DFT results

HSE06 ΔSCF on r2SCAN geometries run on amorphous Ga-Zn mixed oxide with a molar Ga-to-Zn ratio of 5:1, Ga atom (with a share of the trapped electrons; neighbours O at 1.84, 1.86 and 1.89 Å; nearest metal Ga at 2.83 Å; 1.71 Å from the defect) at an O vacancy (charge 0; the missing O was bonded to 2 Ga and 1 Zn; nearest metals Zn at 1.6 Å, Ga at 1.7 Å, Ga at 1.7 Å, Ga at 3.2 Å and Ga at 3.7 Å) (remark: not checked against measurements; a learned potential made the glass) finished: core-electron binding energy shift ΔCEBE of Ga 2p from the Ga mean in the defect-free film = 0.02 eV
LAK ΔSCF on r2SCAN geometries run on amorphous indium gallium zinc oxide with an atomic ratio of In:Ga:Zn = 1:4:1, Ga atom (neighbours O at 1.82, 1.82, 1.89 and 1.93 Å; nearest metal Ga at 2.99 Å; 2.37 Å from the defect) at interstitial H (charge +1; as a hydroxyl; nearest metals Ga at 2.3 Å, Ga at 2.4 Å, Ga at 2.7 Å, Ga at 3.0 Å and Ga at 3.0 Å) (remark: not checked against measurements; a learned potential made the glass; without the cell's charged background, about 0.2 eV higher per unit of positive charge) finished: core-electron binding energy shift ΔCEBE of Ga 2p from the Ga mean in the defect-free film = 0.40 eV
LAK ΔSCF on r2SCAN geometries run on amorphous Ga-Zn mixed oxide with a molar Ga-to-Zn ratio of 1:2, Ga atom (neighbours O at 1.82, 1.88 and 1.89 Å; H at 1.57 Å; nearest metal Zn at 3.15 Å; 1.57 Å from the defect) at interstitial H (charge -1; as H on metal; nearest metals Ga at 1.6 Å, Zn at 2.9 Å, Zn at 3.1 Å, Ga at 3.2 Å and Zn at 3.4 Å) (remark: not checked against measurements; a learned potential made the glass; usually not the lowest form at this charge; without the cell's charged background, about 0.2 eV higher per unit of positive charge) finished: core-electron binding energy shift ΔCEBE of Ga 2p from the Ga mean in the defect-free film = -0.51 eV
HSE06 ΔSCF on r2SCAN geometries run on InGaZnO4 quenched into the amorphous state at 270 K ps⁻¹, Ga atom (with a share of the trapped electrons; neighbours O at 1.86, 1.86 and 1.87 Å; nearest metal Zn at 2.53 Å; 1.71 Å from the defect) at an O vacancy with one H 2.1 Å away (charge -1; as H on metal; the missing O was bonded to 1 Ga and 3 Zn; the metals nearest to the vacant site are Ga at 1.7 Å, Zn at 1.8 Å, Zn at 2.0 Å, Zn at 2.6 Å and Zn at 2.7 Å) (remark: not checked against measurements; a learned potential made the glass; it may ionize in a larger cell; metals trap two of the electrons, and in HSE06 such forms are almost never as stable as charge +1; includes a lasting rearrangement of the glass; without the cell's charged background, about 0.2 eV higher per unit of positive charge) finished: core-electron binding energy shift ΔCEBE of Ga 2p from the Ga mean in the defect-free film = -1.66 eV
PBEsol ΔSCF on r2SCAN geometries run on zinc-blende GaP (space group F-43m), O on P's site next to O on P's site, charge +2, atom: Ga with 2 O at 1.98 Å and 2 P at 2.43 Å, 2.0 Å from the defect (remark: such values missed their lab check, which had only other elements; one k-point can split like atoms by about 0.3 eV) finished: Ga 2p core-level shift relative to the perfect crystal = 1.17 eV
LAK ΔSCF on r2SCAN geometries run on amorphous In-Ga mixed oxide with a molar In-to-Ga ratio of 1:1, Ga atom (neighbours O at 1.82, 1.83, 1.88 and 1.90 Å; nearest metal Ga at 2.84 Å; 2.56 Å from the defect) at interstitial H (charge +1; as a hydroxyl; nearest metals Ga at 2.4 Å, Ga at 2.5 Å, Ga at 2.5 Å, Ga at 2.6 Å and In at 3.2 Å) (remark: not checked against measurements; a learned potential made the glass; without the cell's charged background, about 0.2 eV higher per unit of positive charge) finished: core-electron binding energy shift ΔCEBE of Ga 2p from the Ga mean in the defect-free film = 0.17 eV
PBEsol ΔSCF on r2SCAN geometries run on zinc-blende GaAs (space group F-43m), As on Ga's site next to Si on Ga's site, charge +1, atom: Ga with 4 As at 2.43 to 2.49 Å, 4.0 Å from the defect (remark: such values missed their lab check, which had only other elements; one k-point can split like atoms by about 0.3 eV) finished: Ga 2p core-level shift relative to the perfect crystal = 0.32 eV
HSE06 ΔSCF run on Al2SiO5 on GaN(0001), Ga atom (bonded to 1 H at 1.78 Å and 4 N at 1.97 to 2.02 Å; bonded to the added H; 4.2 Å into the GaN from the interface at the N face (000-1) of GaN) at interstitial H (charge -1; 4.9 Å into the GaN from the interface at the N face (000-1) of GaN) in a stack (remark: atoms' shifts narrowly missed their lab check; one small model of the interface) finished: Ga 2p CLS vs. the same atom with the defect absent = -0.77 eV